Computed values

## rhombohedral Ga₃RuMg₂ [R3̄m], Al atom occupying a Ga lattice site, sublattice concentration 1/12
optPBE-vdW results
density of states N(E) averaged over approximately EF ± 0.4 eV: 0.399 states/eV per atom

## Pt3TeSSe4 [P3m1]
OFR2 results
density of states N(E) averaged over approximately EF ± 0.4 eV: 0.253 states/eV per atom

## cubic MgBa₂SbO₆ [Fm3̄m], P atom occupying a Sb lattice site, sublattice concentration 1/4
r2SCAN results
remark: doubtful: the average over energy may be far from the value at the Fermi level itself, and can even change the other way
density of states N(E) averaged over approximately EF ± 0.4 eV: 0.547 states/eV per atom

## rhombohedral Rh₂BaSb [R3̄m], Pb atom occupying a Sb lattice site, sublattice concentration 1/8
BEEF-vdW results
density of states N(E) averaged over approximately EF ± 0.4 eV: 0.513 states/eV per atom

## tetragonal HfTi₄Ge₃ [I4/mcm]
PBEsol results
density of states N(E) averaged over approximately EF ± 0.4 eV: 0.870 states/eV per atom

## cubic W₃V [Fm3̄m], neutral W on the vanadium site, 32-atom supercell
PBEsol results
density of states N(E) averaged over approximately EF ± 0.4 eV: 0.436 states/eV per atom

## tetragonal Al₄CuTi [I4/mmm], neutral Cu vacancy, 24-atom supercell
r2SCAN results
density of states N(E) averaged over approximately EF ± 0.4 eV: 0.759 states/eV per atom

## tetragonal LaBaSb [I4/mmm], neutral H interstitial defect, 30-atom supercell
HSE06 results
density of states N(E) averaged over approximately EF ± 0.4 eV: 0.856 states/eV per atom